Computed values

r2SCAN on HSE06 geometries predicts that the H_i–V_Ga complex in 3C-GaP (charge 0, spin 1, about C3v symmetry, nucleus: P with 4 Ga at 2.36 to 2.37 Å, 3.9 Å from the atom with the most spin, mean of 3 alike) (remark: the isotropic part lacks core polarization) has an isotropic ³¹P hyperfine coupling constant of 12.8 MHz and an axial hyperfine parameter b of phosphorus-31 (with A∥ = a + 2b) of 6.52 MHz.